Calculated properties

r²SCAN+rVV10 gives monoclinic HfO<sub>2</sub> (P21/c) alloyed with Al and W at 12.5% and 6.25% of the metal sites, respectively (fully relaxed Hf<sub>26</sub>Al<sub>4</sub>W<sub>2</sub>O<sub>64</sub> supercell, one special quasi-random structure) a β of 98.7 degrees and a volume per cation of 33.56 Å^3. HISS gives the Si<sub>C</sub>-V<sub>C</sub> complex in 4H-SiC (C_k–C_k site pair, M(q = -1) = 1 μ_B, M(q = -2) = 0 μ_B) (remark: the same atoms are lower as another defect; it has rearranged away from the named sites; the carrier changes its orbital on the way; one vibration describes it poorly; such barriers missed their lab check, and real ones can be far lower) a classical electron trapping barrier from configuration-coordinate potential energy curves, defect charge -1 before capture of 0.19 eV and a Marcus barrier height for electron trapping at the defect with charge -1 of 0.01 eV. DFT-r2SCAN gives one impact of a neutral 25 eV Br atom on rearranged form of bare β-Si3N4(0001) (incident along the normal, on a line that passes 1.78 Å from N 0.8 Å below the top and 0.46 Å from Si 1.9 Å below the top, slab at 0 K) (remark: not checked against measurements; a longer run might end differently; one trajectory, not a mean) a ΔE<sub>final</sub> of the relaxed Br-holding slab and everything that left it, at rest, relative to the untouched slab plus free Br of -1.83 eV. PW6B95-D3(BJ)//ωB97X-D3(BJ) gives a gas-phase ligand-exchange intermediate (reactants ScBr<sub>3</sub> + In(CH<sub>3</sub>)<sub>3</sub>, products Sc(CH<sub>3</sub>)Br<sub>2</sub> + In(CH<sub>3</sub>)<sub>2</sub>Br) (singlet spin state, old bonds retained alongside the new) (remark: not checked against measurements) a ΔH(298 K) relative to separated reactants of -133.2 kJ/mol. r²SCAN+rVV10 gives the polar orthorhombic Pca21 phase of ZrO<sub>2</sub> with selenium on 3.12% of the anion sites (uniform switching with interconversion of polar and spacer layers, Zr<sub>32</sub>O<sub>62</sub>Se<sub>2</sub> supercell, no external stress) a volume per cation site (TS) of 35.58 Å^3 and a computed band gap E<sub>g</sub> (at the transition state) of 2.4 eV. r²SCAN+rVV10 predicts that a gain peak (mostly the antisymmetric N-C stretch of CH3 bonded to N) in the infrared difference spectrum (after less before, reacting groups only, field normal to the surface, 20 cm-1 line width) of the step Ti(NMe2)4 → Ti(NMe2)3* + NMe2* on Ru(0001) with hcp-site O at one-quarter-monolayer coverage in a (2×2) arrangement (1.0 nm² surface cell) (remark: not checked against measurements; the product may have lower forms) has a ΔI<sub>IR</sub> gained per cell (equal-height single line) of 18 km/mol. transition-state theory on HSE06-D3(BJ)//r²SCAN+rVV10 gives the reaction GeH3SiH3(g) → GeH3* + SiH3* (dissociative adsorption) at the two atoms of one dimer (bare Si and bare Si) on otherwise Cl-passivated Si(001)-(2 × 1) surface (cell area 2.36 nm²) (remark: r2SCAN+rVV10 missed its lab check on barriers; a lower path may exist) a log10(r/s⁻¹) per free site from the gas at 1 Torr and 400 °C of 1.8, a log10(r/s⁻¹) per free site from the gas at 1 Torr and 600 °C of 1.9, a log10(r/s⁻¹) per free site from the gas at 1 Torr and 800 °C of 1.9, a log10(r/s⁻¹) per free site from the gas at 1 Torr and 1000 °C of 2.0, a base-10 logarithm of the forward reaction rate constant (s⁻¹) from the adsorbed complex at 400 °C of 6.4 and a base-10 logarithm of the forward reaction rate constant (s⁻¹) from the adsorbed complex at 600 °C of 7.9. a collision-limit estimate on ωB97M(2)//PBE0-D3(BJ) predicts that the gas-phase reaction Ta(SiH3)F4 → TaF4 + SiH3 (remark: not checked against measurements) has a log10(k∞,max/s⁻¹) at 200 °C of -7.2, a log10(k∞,max/s⁻¹) at 300 °C of -2.8 and a log10(k∞,max/s⁻¹) at 400 °C of 0.2. LC-ωPBE-D3(BJ)/SMD//B3LYP-D4 predicts that the aqueous cleavage of the Si-N bond of Si(NH2)2(OH)-NH2 (a cluster model of silicon nitride) by HO2⁻ (keeping its O-O bond) (3 further explicit waters, etchant at 1 mol/L, associative path) (remark: this method missed its lab check) has a relative free energy ΔG of the adduct INT3 at 25 °C with the separated reactants as reference of 0.7 kJ/mol, a fourth transition-state free energy with respect to infinitely separated reactants (silicon–nitrogen bond cleavage, 25 °C) of 8.8 kJ/mol and a Gibbs free energy of the product complex relative to the separated reactants at 25 °C of -31.9 kJ/mol. PBEsol on r²SCAN geometries gives Na on Si's site in RuSi (space group Pm-3m) (rich limits set by the pure elements or spontaneous vacancies, ignoring other compounds) (remark: not checked against measurements; may not be converged with the cell's size) a solution energy of Na under Ru-rich conditions, relative to bulk Na of 0.87 eV and a solution energy of Na under Si-rich conditions, relative to bulk Na of 1.79 eV. r²SCAN + T-matrix and Boltzmann transport predicts that Co<sub>i</sub> in wurtzite AlN (space group P6<sub>3</sub>mc) (q = +1, S = 2/2, without phonon–carrier scattering, n<sub>def</sub> = 1×10²⁰ cm⁻³) (remark: this method missed its lab check on dopants that give free carriers; the defect's scattering is probably a little low; leaves out scattering by the defect's spin or reorientation) has an average inverse relaxation time for phonon-defect scattering at 2 THz (force-constant change ΔK only) of 0.067 ns⁻¹, an average inverse relaxation time for phonon-defect scattering at 3 THz (force-constant change ΔK only) of 0.41 ns⁻¹, an average inverse relaxation time for phonon-defect scattering at 4 THz (force-constant change ΔK only) of 1.5 ns⁻¹, an average inverse relaxation time for phonon-defect scattering at 6 THz (force-constant change ΔK only) of 17 ns⁻¹, an average inverse relaxation time for phonon-defect scattering at 8 THz (force-constant change ΔK only) of 86 ns⁻¹ and an average inverse relaxation time for phonon-defect scattering at 12 THz (force-constant change ΔK only) of 110 ns⁻¹. RPBE + transition-state theory with r²SCAN vibrations predicts that tetragonal WSi<sub>2</sub> (space group I4/mmm) (0.2 atomic percent excess tungsten) (remark: the same calculation in r2SCAN missed its lab check on diffusion in compounds; a lower path may exist; may not be converged with the cell's size) has an Arrhenius activation energy of the c-axis mass-transport diffusion coefficient of complete formula units (not a tracer coefficient) at 300 °C of 3.11 eV, a log10[D<sub>f</sub>.u. (cm² s⁻¹)] for net mass transport, not tracer diffusion, at 100 °C, ∥ c of -45.3, a log10[D<sub>f</sub>.u. (cm² s⁻¹)] for net mass transport, not tracer diffusion, at 300 °C, ∥ c of -30.7 and a log10[D<sub>f</sub>.u. (cm² s⁻¹)] for net mass transport, not tracer diffusion, at 400 °C, ∥ c of -26.6.